Simulation summary

wurtzite GaN (P63mc), F on N's site next to a vacancy of Ga, charge +1, spin 1, about Cs symmetry, nucleus: Ga with 4 N at 1.92 to 1.95 Å, 1.92 Å from the atom with the most spin, mean of 2 alike | HSE (remark: the ground state is unsure; the isotropic part lacks core polarization) | principal value of A(⁶⁹Ga) closest to zero: -51.4 MHz | intermediate-magnitude principal value of the ⁶⁹Ga hyperfine tensor: -52.2 MHz | ⁶⁹Ga A-tensor eigenvalue of largest magnitude: -53.1 MHz
InGaZnO4 (P2/m), N at the O position (N(O)), Ga and Zn ordered in rows, charge +1, spin 1, on the O site with 2 Ga and 2 Zn at a mean 1.99 Å, about Cs symmetry, nucleus: Ga with 4 O at 1.87 to 2.19 Å and 1 N at 1.95 Å, 1.95 Å from the atom with the most spin | HSE (remark: this charge is never the stable one; the isotropic part lacks core polarization) | principal value of A(⁶⁹Ga) closest to zero: -83.1 MHz | intermediate-magnitude principal value of the ⁶⁹Ga hyperfine tensor: -85.5 MHz | ⁶⁹Ga A-tensor eigenvalue of largest magnitude: -87.5 MHz